{"formula": "bare WC(0001), ending in W", "case": "inhibitor layer of aniline (bound by aniline → C6H6N* + ½ H2), 0.88 nm² cell", "xc": "RPBE//r²SCAN+rVV10", "remark": "r2SCAN+rVV10 missed its lab check on layers' densities and losses; another form of the layer is likelier", "saturation coverage (until sites run out or further molecules gain over 2.0 eV less than the first) [molecules per nm²]": 3.4}
{"formula": "amorphous ternary oxide containing indium and zinc in a mole ratio of 1 to 3", "case": "O atom (neighbours Zn at 1.95 Å (which has 3 O), Zn at 1.98 Å (4 O), In at 2.09 Å (5 O), In at 2.13 Å (6 O); 2.78 Å from the defect) at an O vacancy (charge 0; the missing O was bonded to 2 In and 2 Zn; nearest metals Zn at 1.6 Å, In at 2.0 Å, Zn at 2.2 Å, In at 2.6 Å and Zn at 2.7 Å), 1 eV broadening, energy scale calibrated to ZnO's measured peak", "xc": "LAK with a full core hole on r²SCAN geometries", "remark": "not checked against measurements; a learned potential made the glass; it may ionize in a larger cell", "peak cross-section of the O K-edge absorption (1st of 2 peaks) [Mb]": 0.75, "peak cross-section of the O K-edge absorption (2nd of 2 peaks) [Mb]": 1.08}